crystal; case; theory; remark; cant angle of the chains from the surface normal [degrees]
clean Ti(0001); ordered monolayer of the phosphonic acid C12H27O3P (R-PO(OH)2 → RPO3H* + ½ H2, R = dodecyl), 4.49 molecules per nm², 1 per cell; rev-vdW-DF2; "this kind of calculation missed its lab check; r2SCAN+rVV10's magnetism here may be an artefact; such tilts were far too large; without spin, though the layer may be magnetic"; 37
bare Ag(111); ordered monolayer of the sulfonic acid C4H10O3S (R-SO3H → RSO3* + ½ H2, R = butyl), 3.47 molecules per nm², 1 per cell; rev-vdW-DF2; "this kind of calculation missed its lab check; such tilts were far too large"; 83
bare wurtzite ZnO(10-10); ordered monolayer of the carboxylic acid C7HF5O2 (R-COOH → RCOO* + H*, R = pentafluorophenyl, H* on a surface anion), 2.98 molecules per nm², 1 per cell; rev-vdW-DF2; "this kind of calculation missed its lab check; such tilts were far too large"; 43
bare Rh(111); ordered monolayer of the thiol C6H6S (R-SH → RS* + ½ H2, R = phenyl), 3.22 molecules per nm², 1 per cell; rev-vdW-DF2; "this kind of calculation missed its lab check; such tilts were far too large"; 61
clean Al(111); ordered monolayer of the sulfonic acid C12H26O3S (R-SO3H → RSO3* + ½ H2, R = dodecyl), 4.84 molecules per nm², 1 per cell; rev-vdW-DF2; "this kind of calculation missed its lab check; such tilts were far too large"; 36